DFT results

1. AlGa4AsP4 (R3m, #160): GGA-PBEsol hole effective mass (harmonic mean over directions) 0.216 mₑ, GH 49.35 GPa, Young's modulus E in the Hill approximation 123.3 GPa, C11 156.8 GPa, C12 49.52 GPa
2. FrMnBr2Cl (Cmcm): MGGAC (remark: not the ground state; doubtful) hole effective mass (harmonic mean over directions) 1.526 mₑ
3. Ag2InGaBr4I4 (P1): GGA-PBEsol hole effective mass (harmonic mean over directions) 0.876 mₑ, GH 3.58 GPa, Young's modulus E in the Hill approximation 9.04 GPa, maximum phonon frequency at Γ (simulation cell) 253.1 1/cm, formation energy referenced to the P1 phases of AgGaBr2I2 and AgInBr2I2 0.689 meV atom⁻¹, Poisson's ratio (Voigt–Reuss–Hill average) 0.263
4. Al4S4IClBr2 (P1, #1): r2SCAN+D3(BJ) (remark: doubtful) hole effective mass (harmonic mean over directions) 1.264 mₑ
5. PbCu2SiSe2Te2 (C2): r²SCAN hole effective mass (harmonic mean over directions) 0.832 mₑ
6. BeZn2CdSe4 (P-42m): r2SCAN+D4 hole effective mass (harmonic mean over directions) 0.328 mₑ, maximum phonon frequency at Γ (simulation cell) 439.8 1/cm, formation energy referenced to the P-43m phases of BeZn3Se4 and BeCd3Se4 15.92 meV atom⁻¹
7. LiNaK2S2 (P-4m2, #115): GGA-PBEsol (remark: doubtful) hole effective mass (harmonic mean over directions) 1.303 mₑ
8. HfHgCl6 (R-3, #148): TASK hole effective mass (harmonic mean over directions) 2.048 mₑ
9. TaZrLaO6 (P-31c, #163): MVS hole effective mass (harmonic mean over directions) 1.951 mₑ
10. LiNiBr4 (I-4): r2SCAN+rVV10 (remark: not the ground state; doubtful: it relaxed to a cell whose proportions differ from the given one's by over 8%) hole effective mass (harmonic mean over directions) 1.046 mₑ, highest spin moment of any atom 1.706 μB
11. KInH2 (Cmcm): rSCAN (remark: doubtful) hole effective mass (harmonic mean over directions) 0.324 mₑ
12. PbTa2O6 (P4/mmm): SOGGA (remark: doubtful) hole effective mass (harmonic mean over directions) 1.030 mₑ
13. IrBaCsH6 (F-43m, #216): r2SCAN+SOC hole effective mass (harmonic mean over directions) 7.367 mₑ
14. AlGaCu2Se2S2 (P1, #1): GGA-PBEsol hole effective mass (harmonic mean over directions) 0.349 mₑ, GH 33.51 GPa, Young's modulus E in the Hill approximation 88.24 GPa, maximum phonon frequency at Γ (simulation cell) 422.2 1/cm, formation energy referenced to the I-4 phases of Cu2GaAlSe4 and Cu2GaAlS4 4.043 meV atom⁻¹, Poisson's ratio (Voigt–Reuss–Hill average) 0.317
15. B4PAsSb2 (Pmm2): r²SCAN hole effective mass (harmonic mean over directions) 0.224 mₑ
16. ScLiSe2 (R-3m, #166): GGA-PBEsol hole effective mass (harmonic mean over directions) 0.367 mₑ, GH 33.14 GPa, Young's modulus E in the Hill approximation 81.53 GPa, C11 112.6 GPa, C12 28.89 GPa